| crystal | symmetry | system | theory | remark | result |
|---|---|---|---|---|---|
| NiPtCoFe | Pmmm | +1.5% uniaxial strain along [010] | PET-OMat-S (machine-learned potential) | - | energy relative to the unstrained structure 1.246 meV atom⁻¹; tension-positive uniaxial stress 2.149 GPa |
| LaSi₃ | Pm3̄m | - | GGA-PBEsol | - | bulk modulus B0 85 GPa |
| BeCd₃Se₄ | R3m | - | SCAN | - | orientationally averaged effective hole mass (harmonic average) 0.286 mₑ |
| C₆H₁₂O₆Re₂S₂ | P1̄ | at 4 GPa | TASK | - | orientationally averaged effective hole mass (harmonic average) 3.502 mₑ |
| MnNi₂Sb | Fm3̄m | on the lattice of Ni2MnGa | GGA-PBEsol | - | mean NN distance 2.474 Å; average nearest-neighbor distance at the 8-coordinate Sb site 2.474 Å |
| BaTaO3 | Pm-3m | - | DFT-LDA | doubtful: it includes the strain energy of another functional's geometry | formation energy per atom -3.45 eV atom⁻¹ |
| Ni₃Sb | P6₃/mmc | - | PBEsol+DMFT | - | largest paramagnetic-state d-shell local moment at long times 0.083 μB; maximum instantaneous local moment of a d shell 0.975 μB; quasiparticle mass enhancement 1.506 |
| NbRbP₂O₈ | C2/m | - | HSE | - | mean atomic volume 16.3 Å³ per atom |